monolayer of MoS2, one impact of a neutral 15 eV Ar atom, incident along the normal, aimed at a point 0.1 Å from the middle of the widest gap between the top atoms, on a line that passes 1.73 Å from S at the top and 1.87 Å from S at the top, slab at 0 K, depths below the host's highest atom, negative above it by r2SCAN molecular dynamics (remark: one trajectory, not a mean) => E_kin of the slab at 78.1 fs 2.94 eV, E_kin of the slab at 93.9 fs 3.02 eV, E_kin of the slab at 106.7 fs 3.69 eV, E_kin of the slab at 119.1 fs 3.20 eV, E_kin of the slab at 161.2 fs 5.15 eV
N_O defect in a-Ga-Zn-O (Ga/Zn = 1/5), mean of the values at the individual sites by HISS (remark: a learned potential made the glass; not checked against measurements, and a related check on crystals missed) => O vacancy filling energy relative to ½N2 (q = 0 empty, q = -1 filled, E_F at the CBM, negative if exothermic) -0.34 eV, O vacancy filling energy relative to ½N2 (q = +2 empty, q = -1 filled, E_F at the CBM, negative if exothermic) -1.85 eV
amorphous InGaO_x (In/Ga = 3/1), In atom (bonded to 5 O; 2.78 Å from the defect) at interstitial H (charge -1; as a hydroxyl; nearest metals In at 2.6 Å, Ga at 2.6 Å, In at 2.8 Å, In at 2.8 Å and In at 3.1 Å) by r²SCAN (remark: such values missed their lab check, which had only other elements; a learned potential made the glass; it may ionize in a larger cell; metals trap two of the electrons, and in HSE06 such forms are almost never as stable as charge +1; includes a lasting rearrangement of the glass; the sign means little, as η is near 1) => QCC C_Q for In-115 142 MHz, quadrupole asymmetry parameter η 0.98
non-crystalline In–Ga–Zn oxide with [In]:[Ga]:[Zn] = 3:2:1, Ga atom (neighbours O at 1.87, 1.91, 1.93 and 2.31 Å; H at 1.56 Å; nearest metal Ga at 2.97 Å; 1.56 Å from the defect) at interstitial H (charge -1; as H on metal; nearest metals Ga at 1.6 Å, In at 2.5 Å, In at 2.7 Å, Ga at 3.2 Å and Ga at 3.3 Å) by LAK ΔSCF on r2SCAN geometries (remark: not checked against measurements; a learned potential made the glass; usually not the lowest form at this charge; includes a lasting rearrangement of the glass; without the cell's charged background, about 0.2 eV higher per unit of positive charge) => E_B(Ga 2p) − ⟨E_B(Ga 2p, defect-free film)⟩ -0.18 eV
free pair of neutral lithium and tellurium atoms, zero of energy at infinitely separated atoms, lowest electronic state obtained by scalar-relativistic LDA (remark: not checked against measurements) => energy relative to the separated atoms at R = 0.8 Å 83.16 eV, energy relative to the separated atoms at R = 0.9 Å 52.73 eV, energy relative to the separated atoms at R = 1 Å 34.40 eV, energy relative to the separated atoms at R = 1.1 Å 22.98 eV, energy relative to the separated atoms at R = 1.2 Å 15.48 eV, energy relative to the separated atoms at R = 1.3 Å 10.27 eV
reaction Hf(N(CH3)2)N* → HfN* + N(CH3)2* on Hf/N-terminated HfN(100) by RPBE//rev-vdW-DF2 (remark: this method puts whole depositions too far uphill; the program warned about an electronic state) => reaction energy for separately adsorbed reactants and products 0.31 eV
tetragonal zirconium nickel silicide ZrNi2Si2 [I4/mmm, No. 139], structure optimized with r2SCAN by r2SCAN + Boltzmann transport with a constant mean free path (remark: this method missed its lab check) => apparent carrier density 1/(e·abs(⟨R_H⟩)) at 295 K 8.63 ×10²² cm⁻³, Hall mobility per nanometre of carrier mean free path (T = 295 K) 0.747 cm2/V·s
cubic ruthenium aluminide (RuAl) [Pm-3m, No. 221], [1-10]-oriented step edge on the (110) face, (4 4 -1) vicinal, 11.9 Å terraces, step height 1 layer, no reconstruction, 2nd-lowest-energy edge termination (PBEsol, midpoint μ), min. CN = 7 at Ru, Al deficit 0.5 atoms/period vs bulk + terraces, reported site: Ru with CN = 7 (r_cut = 3.09 Å) by GGA-PBEsol => atomic shift from the bulk-truncated position perpendicular to the vicinal plane (positive toward the vacuum) -0.34 Å, average relative bond-length change Δd/d_bulk -5.6 %, ε_d − E_F (occupied states only) -2.04 eV
Si(001)/SiO2 interface, Si dangling bond (backed by three Si, a model of the Pb1 centre) with P in place of the Si near the interface, 0.7 Å deep in Si, measured from interface 2 by HSE (remark: one site in one model) => net spin moment of the cell at charge 0 0.00 μ_B, d(P–Si), shortest bond of the P atom, q = 0 2.288 Å, IAO charge of the P atom, charge state 0 -0.34 e
the gas-phase dissociative electron attachment e⁻ + Zr(OtBu) → Zr + OtBu⁻ by r2SCAN-D4//ωB97X-D3(BJ) (remark: not checked against measurements; an atom's spin-orbit lowering may be too small) => thermochemical threshold E_th(0 K) 3.14 eV
FeSi-type ruthenium monosilicide, S dopant on a Si site by HSE => closest sulfur–ruthenium distance, charge state +2 2.28 Å, off-center displacement of S (charge state +2) 0.09 Å, closest sulfur–ruthenium distance, charge state +1 2.28 Å, off-center displacement of S (charge state +1) 0.10 Å
aqueous [NbO(H3SiO4)(OH)3(H2O)]⁻, distorted octahedral, singlet, ligand bound by 1 O, protonated at O ×3; ligand, in any protonation state: silicate by ωB97M-V/SMD//B3LYP-D4 with no outer waters => E_HOMO -10.325 eV, lowest virtual orbital energy ε_L (possibly a diffuse state) 0.650 eV, continuum-model energy of solvation -349.6 kJ mol⁻¹, dipole moment relative to the centre of mass 10.96 D